Computed values

Compound, System, Method, Remark, Result
the reaction CH3CCC(CH3)O* → CH3CCCCH3* + O* on Al-terminated RuAl(100), -, harmonic transition-state theory on r2SCAN+rVV10//rev-vdW-DF2, the same calculation in rev-vdW-DF2 missed its lab check on barriers, "decadic logarithm of the forward rate coefficient in s⁻¹ at 200 °C 2.7; decadic logarithm of the forward rate coefficient in s⁻¹ at 300 °C 4.3; decadic logarithm of the forward rate coefficient in s⁻¹ at 400 °C 5.5; common logarithm of the rate constant of the back reaction in s⁻¹ per site, at 300 °C and unit coverages 2.7; log10 of the probability of reaction per surface impingement from the gas at 300 °C 0.0"
CHNH(ad) → CNH(ad) + H(ad) on β-Mo₂N(001) (Mo/N-terminated), -, harmonic transition-state theory on RPBE//rev-vdW-DF2, -, decadic logarithm of the forward rate coefficient in s⁻¹ at 200 °C 7.8; decadic logarithm of the forward rate coefficient in s⁻¹ at 300 °C 8.7; decadic logarithm of the forward rate coefficient in s⁻¹ at 400 °C 9.4
the reaction Ta(NH3)F* → Ta(NH3)* + F* on N-terminated ε-TaN(10-11), -, harmonic transition-state theory on RPBE//rev-vdW-DF2, -, "decadic logarithm of the forward rate coefficient in s⁻¹ at 200 °C 1.0; decadic logarithm of the forward rate coefficient in s⁻¹ at 300 °C 3.0; decadic logarithm of the forward rate coefficient in s⁻¹ at 400 °C 4.4; common logarithm of the rate constant of the back reaction in s⁻¹ per site, at 300 °C and unit coverages 4.6"
Al(CH₃CH(CH₂)CH₃)2* + ScI₃* → Al(CH₃CH(CH₂)CH₃)2I* + ScI₂* on the Al/Sc-terminated Al₃Sc(111) surface, -, harmonic transition-state theory on r2SCAN+rVV10//rev-vdW-DF2, "the same calculation in rev-vdW-DF2 missed its lab check on barriers; close to its periodic image, so may depend on the cell's size", "log10(kf/s⁻¹) at 200 °C, per site at unit coverages -2.9; log10(kf/s⁻¹) at 300 °C, per site at unit coverages -0.2; log10(kf/s⁻¹) at 400 °C, per site at unit coverages 1.7"
surface reaction H₂O* + I* ⟶ HI* + OH* on the Mo(321) slab, -, harmonic transition-state theory on r2SCAN+rVV10//rev-vdW-DF2, the same calculation in rev-vdW-DF2 missed its lab check on barriers, "log10(kf/s⁻¹) at 200 °C, per site at unit coverages 2.7; log10(kf/s⁻¹) at 300 °C, per site at unit coverages 4.3; log10(kf/s⁻¹) at 400 °C, per site at unit coverages 5.4; common logarithm of the rate constant of the back reaction in s⁻¹ per site, at 300 °C and unit coverages 11.1"
RuCl(CO)₃* fragmentation step giving RuCl(CO)₂* + CO* on an Ru(0001) slab, -, harmonic transition-state theory on r2SCAN+rVV10//rev-vdW-DF2, the same calculation in rev-vdW-DF2 missed its lab check on barriers; an earlier saddle may be higher, "decadic logarithm of the forward rate coefficient in s⁻¹ at 200 °C 7.2; decadic logarithm of the forward rate coefficient in s⁻¹ at 300 °C 8.5; decadic logarithm of the forward rate coefficient in s⁻¹ at 400 °C 9.3; common logarithm of the rate constant of the back reaction in s⁻¹ per site, at 300 °C and unit coverages 9.7"
the reaction SiHCH3* → SiCH3* + H* on Co/Si-terminated CoSi2(110), -, harmonic transition-state theory on RPBE//rev-vdW-DF2, -, "decadic logarithm of the forward rate coefficient in s⁻¹ at 200 °C 12.5; decadic logarithm of the forward rate coefficient in s⁻¹ at 300 °C 12.7; decadic logarithm of the forward rate coefficient in s⁻¹ at 400 °C 12.8; common logarithm of the rate constant of the back reaction in s⁻¹ per site, at 300 °C and unit coverages 9.1"
Ir(CH₂CHCHCH₂)* + O* → Ir* + CH₂CHCHCH₂O* on Ir(211), -, harmonic transition-state theory on optB88-vdW//rev-vdW-DF2, "the same calculation in rev-vdW-DF2 missed its lab check on barriers; the saddle is only one stage's, and another may be higher; a much lower path may exist; DFT didn't follow the whole path", "log10(kf/s⁻¹) at 200 °C, per site at unit coverages -17.3; log10(kf/s⁻¹) at 300 °C, per site at unit coverages -12.1; log10(kf/s⁻¹) at 400 °C, per site at unit coverages -8.4; common logarithm of the rate constant of the back reaction in s⁻¹ per site, at 300 °C and unit coverages -4.8"
the reaction CH2* → CH* + H* on Si-terminated tetragonal WSi2(112), -, harmonic transition-state theory on optB88-vdW//rev-vdW-DF2, the same calculation in rev-vdW-DF2 missed its lab check on barriers; the surface itself rearranges, "decadic logarithm of the forward rate coefficient in s⁻¹ at 200 °C 6.1; decadic logarithm of the forward rate coefficient in s⁻¹ at 300 °C 7.3; decadic logarithm of the forward rate coefficient in s⁻¹ at 400 °C 8.2; common logarithm of the rate constant of the back reaction in s⁻¹ per site, at 300 °C and unit coverages 3.3"
the reaction AlH(CH3O)* → AlH* + CH3O* on Al-terminated Al3Ta(110), -, harmonic transition-state theory on rev-vdW-DF2, this method missed its lab check on barriers; the saddle has no imaginary mode on a rigid slab, "decadic logarithm of the forward rate coefficient in s⁻¹ at 200 °C 6.4; decadic logarithm of the forward rate coefficient in s⁻¹ at 300 °C 7.5; decadic logarithm of the forward rate coefficient in s⁻¹ at 400 °C 8.3; common logarithm of the rate constant of the back reaction in s⁻¹ per site, at 300 °C and unit coverages 12.8"
cleavage of Si₂Cl₆* into 2 SiCl₃* on Si-terminated MoSi₂(112) in its tetragonal phase, -, harmonic transition-state theory on rev-vdW-DF2, "this method missed its lab check on barriers; the path may rise further; only an estimate, as no saddle converged", "decadic logarithm of the forward rate coefficient in s⁻¹ at 200 °C 6.9; decadic logarithm of the forward rate coefficient in s⁻¹ at 300 °C 7.8; decadic logarithm of the forward rate coefficient in s⁻¹ at 400 °C 8.5; common logarithm of the rate constant of the back reaction in s⁻¹ per site, at 300 °C and unit coverages -7.1; log10 of the probability of reaction per surface impingement from the gas at 300 °C -4.5"
the reaction CCCHCHO* → CHCHCC* + O* on Cu(111), -, harmonic transition-state theory on rev-vdW-DF2, this method missed its lab check on barriers, "decadic logarithm of the forward rate coefficient in s⁻¹ at 200 °C -6.1; decadic logarithm of the forward rate coefficient in s⁻¹ at 300 °C -2.9; decadic logarithm of the forward rate coefficient in s⁻¹ at 400 °C -0.6; common logarithm of the rate constant of the back reaction in s⁻¹ per site, at 300 °C and unit coverages 5.3"
surface reaction CH₂CHCH* → CH₂CHC* + H* on the Si-terminated PtSi(011) surface (axes b < a < c), -, harmonic transition-state theory on optB88-vdW//rev-vdW-DF2, the same calculation in rev-vdW-DF2 missed its lab check on barriers, "decadic logarithm of the forward rate coefficient in s⁻¹ at 200 °C -10.1; decadic logarithm of the forward rate coefficient in s⁻¹ at 300 °C -6.1; decadic logarithm of the forward rate coefficient in s⁻¹ at 400 °C -3.3; common logarithm of the rate constant of the back reaction in s⁻¹ per site, at 300 °C and unit coverages 3.2"
reaction chain-C6* → CCCCC* + C* on Ru/Si-terminated CsCl-type RuSi(110), chain-C6: a chain of bare carbon atoms, harmonic transition-state theory on optB88-vdW//rev-vdW-DF2, the same calculation in rev-vdW-DF2 missed its lab check on barriers; the surface itself rearranges; a much lower path may exist, "decadic logarithm of the forward rate coefficient in s⁻¹ at 200 °C -7.4; decadic logarithm of the forward rate coefficient in s⁻¹ at 300 °C -3.8; decadic logarithm of the forward rate coefficient in s⁻¹ at 400 °C -1.3; common logarithm of the rate constant of the back reaction in s⁻¹ per site, at 300 °C and unit coverages 2.1"
the reaction CH4* → CH3* + H* on Al/Ni-terminated NiAl(110) precovered with 12.8 Al per nm², 0.94 nm² cell, harmonic transition-state theory on optB88-vdW//rev-vdW-DF2, the same calculation in rev-vdW-DF2 missed its lab check on clean surfaces' barriers, decadic logarithm of the forward rate coefficient in s⁻¹ at 200 °C -5.2; decadic logarithm of the forward rate coefficient in s⁻¹ at 300 °C -2.6; decadic logarithm of the forward rate coefficient in s⁻¹ at 400 °C -0.7; log10 of the probability of reaction per surface impingement from the gas at 300 °C -13.3
the reaction Rh(CO)2* → Rh(CO)* + CO* on Si-terminated MnP-type RhSi(011) (axes b < a < c), -, harmonic transition-state theory on r2SCAN+rVV10//rev-vdW-DF2, the same calculation in rev-vdW-DF2 missed its lab check on barriers, "decadic logarithm of the forward rate coefficient in s⁻¹ at 200 °C 1.6; decadic logarithm of the forward rate coefficient in s⁻¹ at 300 °C 3.5; decadic logarithm of the forward rate coefficient in s⁻¹ at 400 °C 4.9; common logarithm of the rate constant of the back reaction in s⁻¹ per site, at 300 °C and unit coverages 9.6"
acac_ad + H₂O₂_ad → Hacac_ad + OOH_ad on the (111) surface of Rh, "Hacac: acetylacetone (enol), acac: acetylacetonate", harmonic transition-state theory on r2SCAN+rVV10//rev-vdW-DF2, "the same calculation in rev-vdW-DF2 missed its lab check on barriers; the path may rise further; only an estimate, as no saddle converged; the slab's lower magnetic state isn't used", "log10(kf/s⁻¹) at 200 °C, per site at unit coverages 12.8; log10(kf/s⁻¹) at 300 °C, per site at unit coverages 12.7; log10(kf/s⁻¹) at 400 °C, per site at unit coverages 12.6"
the reaction CHOH* → HCO* + H* on Ni-terminated δ-Ni2Si(100) (axes b < a < c), -, harmonic transition-state theory on r2SCAN+rVV10//rev-vdW-DF2, the same calculation in rev-vdW-DF2 missed its lab check on barriers, "decadic logarithm of the forward rate coefficient in s⁻¹ at 200 °C 8.3; decadic logarithm of the forward rate coefficient in s⁻¹ at 300 °C 9.2; decadic logarithm of the forward rate coefficient in s⁻¹ at 400 °C 9.8; common logarithm of the rate constant of the back reaction in s⁻¹ per site, at 300 °C and unit coverages 3.0"
"loss of one I atom from adsorbed SiH₃I to the surface, forming SiH₃* and I*, on Si-terminated TiSi₂ (C54) (111)", -, harmonic transition-state theory on r2SCAN+rVV10//rev-vdW-DF2, the same calculation in rev-vdW-DF2 missed its lab check on barriers; a pose with a barely broken bond is lower; it probably has a faster way to split, decadic logarithm of the forward rate coefficient in s⁻¹ at 200 °C 9.0; decadic logarithm of the forward rate coefficient in s⁻¹ at 300 °C 9.5; decadic logarithm of the forward rate coefficient in s⁻¹ at 400 °C 9.9
reaction Al(Me-amd)(C2H5)* → Al(C2H5)* + Me-amd* on Al-terminated θ-CuAl2(001), "Me-amd: N,N'-dimethylacetamidinate", harmonic transition-state theory on RPBE//rev-vdW-DF2, the saddle has no imaginary mode on a rigid slab; DFT didn't follow the whole path, "decadic logarithm of the forward rate coefficient in s⁻¹ at 200 °C 3.3; decadic logarithm of the forward rate coefficient in s⁻¹ at 300 °C 5.0; decadic logarithm of the forward rate coefficient in s⁻¹ at 400 °C 6.2; common logarithm of the rate constant of the back reaction in s⁻¹ per site, at 300 °C and unit coverages 1.4"
the reaction SiH2N(C(CH3)(NCH3))(CH3)* → SiHN(C(CH3)(NCH3))(CH3)* + H* on Si-terminated IrSi(011) (axes b < a < c), -, harmonic transition-state theory on rev-vdW-DF2, "this method missed its lab check on barriers; the saddle has no imaginary mode on a rigid slab; the barrier may be too low, as DFT didn't follow the whole path", "decadic logarithm of the forward rate coefficient in s⁻¹ at 200 °C 10.3; decadic logarithm of the forward rate coefficient in s⁻¹ at 300 °C 10.8; decadic logarithm of the forward rate coefficient in s⁻¹ at 400 °C 11.2; common logarithm of the rate constant of the back reaction in s⁻¹ per site, at 300 °C and unit coverages 6.6"
RhCl₃ + H → RhCl₂ + HCl reaction with all species adsorbed on Al/Rh-terminated RhAl(110), -, harmonic transition-state theory on r2SCAN+rVV10//rev-vdW-DF2, "the same calculation in rev-vdW-DF2 missed its lab check on barriers; only an estimate, as no saddle converged", "log10(kf/s⁻¹) at 200 °C, per site at unit coverages 2.8; log10(kf/s⁻¹) at 300 °C, per site at unit coverages 4.6; log10(kf/s⁻¹) at 400 °C, per site at unit coverages 5.9; common logarithm of the rate constant of the back reaction in s⁻¹ per site, at 300 °C and unit coverages 11.0"
CoH(PF₂)(PF₃)* → CoH(PF₃)* + PF₂* on Al/Co-terminated CoAl(110), -, harmonic transition-state theory on rev-vdW-DF2, this method missed its lab check on barriers, decadic logarithm of the forward rate coefficient in s⁻¹ at 200 °C 4.4; decadic logarithm of the forward rate coefficient in s⁻¹ at 300 °C 5.9; decadic logarithm of the forward rate coefficient in s⁻¹ at 400 °C 6.9
reaction WCp2* + O* → W(cyclo[CCHCHCHCH])(Cp)* + OH* on W(110), -, harmonic transition-state theory on r2SCAN+rVV10//rev-vdW-DF2, the same calculation in rev-vdW-DF2 missed its lab check on barriers, "log10(kf/s⁻¹) at 200 °C, per site at unit coverages -6.6; log10(kf/s⁻¹) at 300 °C, per site at unit coverages -3.3; log10(kf/s⁻¹) at 400 °C, per site at unit coverages -0.9; common logarithm of the rate constant of the back reaction in s⁻¹ per site, at 300 °C and unit coverages 2.0"